r2SCAN + Boltzmann transport with a constant mean free path gives Li5Tl2 (space group R-3m) (r2SCAN-relaxed structure) (remark: this method missed its lab check) an effective carrier density derived from the magnitude of the averaged Hall coefficient at 295 K of 5.87 ×10²² cm⁻³ and a ratio of Hall mobility to mean free path (in nm) at 295 K of 0.837 cm² V⁻¹ s⁻¹. r2SCAN + spin-orbit coupling + Boltzmann transport with a constant mean free path gives Zr2Al3 (space group Fdd2) (r2SCAN-optimized geometry with lattice parameters c < a < b) (remark: the same calculation in r2SCAN missed its lab check; so anisotropic that a polycrystal's value can lie far from the mean) an effective carrier density derived from the magnitude of the averaged Hall coefficient at 295 K of 1.35 ×10²² cm⁻³ and a ratio of Hall mobility to mean free path (in nm) at 295 K of 2.34 cm² V⁻¹ s⁻¹. r2SCAN + spin-orbit coupling + Boltzmann transport with a constant mean free path predicts that Lu6MoSb2 (space group P-62m) (r2SCAN-relaxed structure) (remark: the same calculation in r2SCAN missed its lab check; without dispersion, so weakly bound layers or chains may lie too far apart; so anisotropic that a polycrystal's value can lie far from the mean) has an effective carrier density derived from the magnitude of the averaged Hall coefficient at 295 K of 0.434 ×10²² cm⁻³ and a ratio of Hall mobility to mean free path (in nm) at 295 K of 1.41 cm² V⁻¹ s⁻¹. HSE06 + Boltzmann transport with a constant mean free path gives Pt5ZnAs (space group P4/mmm) (r2SCAN-relaxed structure) (remark: the same calculation in r2SCAN missed its lab check) an effective carrier density derived from the magnitude of the averaged Hall coefficient at 295 K of 1.32 ×10²² cm⁻³ and a ratio of Hall mobility to mean free path (in nm) at 295 K of 3.03 cm² V⁻¹ s⁻¹. HSE06 + Boltzmann transport with a constant mean free path predicts that Pd5TlSe (space group P4/mmm) (r2SCAN-relaxed structure) (remark: the same calculation in r2SCAN missed its lab check) has an effective carrier density derived from the magnitude of the averaged Hall coefficient at 295 K of 1.25 ×10²² cm⁻³ and a ratio of Hall mobility to mean free path (in nm) at 295 K of 2.38 cm² V⁻¹ s⁻¹. HSE06 + Boltzmann transport with a constant mean free path predicts that Al2CuMg (space group Cmcm) (r2SCAN structure, axes a < c < b) (remark: the same calculation in r2SCAN missed its lab check) has an effective carrier density derived from the magnitude of the averaged Hall coefficient at 295 K of 2.15 ×10²² cm⁻³ and a ratio of Hall mobility to mean free path (in nm) at 295 K of 2.38 cm² V⁻¹ s⁻¹. HSE06 + Boltzmann transport with a constant mean free path predicts that LaPd2Ga (space group Pnma) (DFT structure at the r2SCAN level, a axis longest and c shortest) (remark: the same calculation in r2SCAN missed its lab check) has an effective carrier density derived from the magnitude of the averaged Hall coefficient at 295 K of 4.97 ×10²² cm⁻³ and a ratio of Hall mobility to mean free path (in nm) at 295 K of 0.519 cm² V⁻¹ s⁻¹. r2SCAN + spin-orbit coupling + Boltzmann transport with a constant mean free path predicts that LaNi (space group Cmcm) (structure optimized with r2SCAN, axes chosen so that b > c > a) (remark: the same calculation in r2SCAN missed its lab check; so anisotropic that a polycrystal's value can lie far from the mean) has an effective carrier density derived from the magnitude of the averaged Hall coefficient at 295 K of 5.88 ×10²² cm⁻³ and a ratio of Hall mobility to mean free path (in nm) at 295 K of 0.881 cm² V⁻¹ s⁻¹. r2SCAN + spin-orbit coupling + Boltzmann transport with a constant mean free path gives LaPt2B2C (space group I4/mmm) (r2SCAN structure) (remark: the same calculation in r2SCAN missed its lab check) an effective carrier density derived from the magnitude of the averaged Hall coefficient at 295 K of 6.22 ×10²² cm⁻³ and a ratio of Hall mobility to mean free path (in nm) at 295 K of 0.672 cm² V⁻¹ s⁻¹. r2SCAN + Boltzmann transport with a constant mean free path predicts that fluorite-type PtGa2 (space group Fm-3m) (r2SCAN structure) (remark: this method missed its lab check) has an effective carrier density derived from the magnitude of the averaged Hall coefficient at 295 K of 11.8 ×10²² cm⁻³ and a ratio of Hall mobility to mean free path (in nm) at 295 K of 0.648 cm² V⁻¹ s⁻¹. PBEsol + Boltzmann transport with a constant mean free path predicts that 1T-Ta2CS2 (space group P-3m1) (r2SCAN structure) (remark: the same calculation in r2SCAN missed its lab check; without dispersion, so weakly bound layers or chains may lie too far apart; the mean Hall coefficient's sign depends on the scattering that is assumed; so anisotropic that a polycrystal's value can lie far from the mean; numerically unsure, as it hardly conducts in one direction) has an effective carrier density derived from the magnitude of the averaged Hall coefficient at 295 K of 1.54 ×10²² cm⁻³. r2SCAN + Boltzmann transport with a constant mean free path predicts that BaZn2Sn2 (space group P4/nmm) (r2SCAN-relaxed structure) (remark: this method missed its lab check; may not be converged; so anisotropic that a polycrystal's value can lie far from the mean) has an effective carrier density derived from the magnitude of the averaged Hall coefficient at 295 K of 0.900 ×10²² cm⁻³ and a ratio of Hall mobility to mean free path (in nm) at 295 K of 2.91 cm² V⁻¹ s⁻¹. r2SCAN + Boltzmann transport with a constant mean free path gives ScCu2Si2 (space group I4/mmm) (r2SCAN structure) (remark: this method missed its lab check) an effective carrier density derived from the magnitude of the averaged Hall coefficient at 295 K of 3.80 ×10²² cm⁻³ and a ratio of Hall mobility to mean free path (in nm) at 295 K of 0.892 cm² V⁻¹ s⁻¹. PBEsol + Boltzmann transport with a constant mean free path predicts that Cs7O (space group P-6m2) (r2SCAN-relaxed structure) (remark: the same calculation in r2SCAN missed its lab check) has an effective carrier density derived from the magnitude of the averaged Hall coefficient at 295 K of 0.413 ×10²² cm⁻³ and a ratio of Hall mobility to mean free path (in nm) at 295 K of 2.37 cm² V⁻¹ s⁻¹. r2SCAN + Boltzmann transport with a constant mean free path gives CaCoSi (space group P4/nmm) (r2SCAN-relaxed structure) (remark: this method missed its lab check; without dispersion, so weakly bound layers or chains may lie too far apart) an effective carrier density derived from the magnitude of the averaged Hall coefficient at 295 K of 1.94 ×10²² cm⁻³ and a ratio of Hall mobility to mean free path (in nm) at 295 K of 1.95 cm² V⁻¹ s⁻¹. PBEsol + Boltzmann transport with a constant mean free path predicts that LiSn (space group P2/m) (r2SCAN cell and atomic positions, with c > a > b) (remark: the same calculation in r2SCAN missed its lab check; so anisotropic that a polycrystal's value can lie far from the mean) has an effective carrier density derived from the magnitude of the averaged Hall coefficient at 295 K of 7.22 ×10²² cm⁻³ and a ratio of Hall mobility to mean free path (in nm) at 295 K of 0.675 cm² V⁻¹ s⁻¹. PBEsol + Boltzmann transport with a constant mean free path predicts that NbNiSi (space group Pnma) (r2SCAN cell and atomic positions, with c > a > b) (remark: the same calculation in r2SCAN missed its lab check) has an effective carrier density derived from the magnitude of the averaged Hall coefficient at 295 K of 4.22 ×10²² cm⁻³ and a ratio of Hall mobility to mean free path (in nm) at 295 K of 0.837 cm² V⁻¹ s⁻¹. HSE06 + Boltzmann transport with a constant mean free path gives Rh3Te4 (space group C2/m) (r²SCAN geometry, b < c < a setting) (remark: the same calculation in r2SCAN missed its lab check) an effective carrier density derived from the magnitude of the averaged Hall coefficient at 295 K of 1.97 ×10²² cm⁻³ and a ratio of Hall mobility to mean free path (in nm) at 295 K of 1.42 cm² V⁻¹ s⁻¹. PBEsol + Boltzmann transport with a constant mean free path gives Rb4Au7Sn2 (space group R-3m) (r2SCAN structure) (remark: the same calculation in r2SCAN missed its lab check) an effective carrier density derived from the magnitude of the averaged Hall coefficient at 295 K of 0.494 ×10²² cm⁻³ and a ratio of Hall mobility to mean free path (in nm) at 295 K of 2.81 cm² V⁻¹ s⁻¹. LAK + Boltzmann transport with a constant mean free path gives Y2Ni2Sn (space group Immm) (r²SCAN geometry, a < b < c setting) (remark: the same calculation in r2SCAN missed its lab check) an effective carrier density derived from the magnitude of the averaged Hall coefficient at 295 K of 5.39 ×10²² cm⁻³ and a ratio of Hall mobility to mean free path (in nm) at 295 K of 0.755 cm² V⁻¹ s⁻¹. r2SCAN + spin-orbit coupling + Boltzmann transport with a constant mean free path gives PtPb2 (space group I4/mcm) (r2SCAN-relaxed structure) (remark: the same calculation in r2SCAN missed its lab check; the mean Hall coefficient's sign depends on the scattering that is assumed) an effective carrier density derived from the magnitude of the averaged Hall coefficient at 295 K of 3.88 ×10²² cm⁻³ and a ratio of Hall mobility to mean free path (in nm) at 295 K of 1.04 cm² V⁻¹ s⁻¹. LAK + Boltzmann transport with a constant mean free path gives SrNi2Sb2 (space group I4/mmm) (r2SCAN-relaxed structure) (remark: the same calculation in r2SCAN missed its lab check) an effective carrier density derived from the magnitude of the averaged Hall coefficient at 295 K of 4.62 ×10²² cm⁻³ and a ratio of Hall mobility to mean free path (in nm) at 295 K of 0.936 cm² V⁻¹ s⁻¹. r2SCAN + Boltzmann transport with a constant mean free path gives LiRh3 (space group Imm2) (structure optimized with r2SCAN, axes chosen so that b > c > a) (remark: this method missed its lab check; so anisotropic that a polycrystal's value can lie far from the mean) an effective carrier density derived from the magnitude of the averaged Hall coefficient at 295 K of 6.89 ×10²² cm⁻³ and a ratio of Hall mobility to mean free path (in nm) at 295 K of 1.39 cm² V⁻¹ s⁻¹. LAK + Boltzmann transport with a constant mean free path gives Bi5Cu4S10 (space group C2/m) (r²SCAN geometry, b < c < a setting) (remark: the same calculation in r2SCAN missed its lab check; so anisotropic that a polycrystal's value can lie far from the mean) an effective carrier density derived from the magnitude of the averaged Hall coefficient at 295 K of 0.360 ×10²² cm⁻³ and a ratio of Hall mobility to mean free path (in nm) at 295 K of 2.65 cm² V⁻¹ s⁻¹. LAK + Boltzmann transport with a constant mean free path predicts that BiRe2O6 (space group C2/c) (r²SCAN geometry, b < c < a setting) (remark: the same calculation in r2SCAN missed its lab check; so anisotropic that a polycrystal's value can lie far from the mean) has an effective carrier density derived from the magnitude of the averaged Hall coefficient at 295 K of 0.785 ×10²² cm⁻³ and a ratio of Hall mobility to mean free path (in nm) at 295 K of 2.63 cm² V⁻¹ s⁻¹. LAK + Boltzmann transport with a constant mean free path gives Li2AgSn (space group Fm-3m) (r2SCAN-relaxed structure) (remark: the same calculation in r2SCAN missed its lab check; the lattice has imaginary phonons at 295 K in one or more functionals) an effective carrier density derived from the magnitude of the averaged Hall coefficient at 295 K of 6.48 ×10²² cm⁻³ and a ratio of Hall mobility to mean free path (in nm) at 295 K of 0.882 cm² V⁻¹ s⁻¹. PBEsol + Boltzmann transport with a constant mean free path gives InTaSe2 (space group P-6m2) (r2SCAN-relaxed structure) (remark: the same calculation in r2SCAN missed its lab check; the lattice has imaginary phonons at 295 K in one or more functionals) an effective carrier density derived from the magnitude of the averaged Hall coefficient at 295 K of 1.27 ×10²² cm⁻³ and a ratio of Hall mobility to mean free path (in nm) at 295 K of 2.10 cm² V⁻¹ s⁻¹. LAK + Boltzmann transport with a constant mean free path gives V2CAs MAX phase (r2SCAN-relaxed structure) (remark: the same calculation in r2SCAN missed its lab check) an effective carrier density derived from the magnitude of the averaged Hall coefficient at 295 K of 3.91 ×10²² cm⁻³ and a ratio of Hall mobility to mean free path (in nm) at 295 K of 1.36 cm² V⁻¹ s⁻¹. LAK + Boltzmann transport with a constant mean free path predicts that Li4La3Ge4 (space group Immm) (r²SCAN geometry, a < b < c setting) (remark: the same calculation in r2SCAN missed its lab check; so anisotropic that a polycrystal's value can lie far from the mean) has an effective carrier density derived from the magnitude of the averaged Hall coefficient at 295 K of 0.941 ×10²² cm⁻³ and a ratio of Hall mobility to mean free path (in nm) at 295 K of 1.84 cm² V⁻¹ s⁻¹. LAK + Boltzmann transport with a constant mean free path predicts that Rb3Au7 (space group Cmmm) (structure optimized with r2SCAN, axes chosen so that b > c > a) (remark: the same calculation in r2SCAN missed its lab check; so anisotropic that a polycrystal's value can lie far from the mean) has an effective carrier density derived from the magnitude of the averaged Hall coefficient at 295 K of 5.69 ×10²² cm⁻³ and a ratio of Hall mobility to mean free path (in nm) at 295 K of 0.310 cm² V⁻¹ s⁻¹. HSE06 + Boltzmann transport with a constant mean free path gives La3HfBi5 (space group P63/mcm) (r2SCAN-relaxed structure) (remark: the same calculation in r2SCAN missed its lab check; without dispersion, so weakly bound layers or chains may lie too far apart; so anisotropic that a polycrystal's value can lie far from the mean) an effective carrier density derived from the magnitude of the averaged Hall coefficient at 295 K of 0.874 ×10²² cm⁻³ and a ratio of Hall mobility to mean free path (in nm) at 295 K of 1.72 cm² V⁻¹ s⁻¹. r2SCAN + Boltzmann transport with a constant mean free path gives C49 hafnium disilicide (r2SCAN-optimized geometry with lattice parameters c < a < b) (remark: this method missed its lab check; so anisotropic that a polycrystal's value can lie far from the mean) an effective carrier density derived from the magnitude of the averaged Hall coefficient at 295 K of 0.388 ×10²² cm⁻³ and a ratio of Hall mobility to mean free path (in nm) at 295 K of 7.23 cm² V⁻¹ s⁻¹.